Calculated properties

We ran AFQMC on cohesion (against r2SCAN) on Al4TiO8 (space group C2/m, no. 12) and found that its correction by AFQMC to the cohesive energy is -0.05 eV per atom.
We ran AFQMC on cohesion (against r2SCAN) on NaAlO2 (space group Fd-3m) and found that its correction by AFQMC to the cohesive energy is 0.02 eV per atom.
When Pb2ScSbO6 (space group Imm2, no. 44) is calculated with AFQMC on cohesion (against r2SCAN), the correction by AFQMC to the cohesive energy is 0.06 eV per atom.
We ran AFQMC on cohesion (against r2SCAN) on TiSn(BO3)2 (space group R-3, no. 148) and found that its correction by AFQMC to the cohesive energy is -0.08 eV per atom.
We ran AFQMC on cohesion (against r2SCAN) on Rb2AlH4F (space group P4/mmm, no. 123) and found that its correction by AFQMC to the cohesive energy is 0.01 eV per atom.
When Cd3BeS4 (space group I-42m) is calculated with AFQMC on cohesion (against r2SCAN+rVV10), the correction by AFQMC to the cohesive energy is -0.12 eV per atom.
We ran AFQMC on cohesion (against r2SCAN) on Mg2BN2Br (space group R-3m) and found that its correction by AFQMC to the cohesive energy is -0.05 eV per atom.
We ran AFQMC on cohesion (against r2SCAN+rVV10) on RbSbS3 (space group P21) and found that its correction by AFQMC to the cohesive energy is -0.07 eV per atom.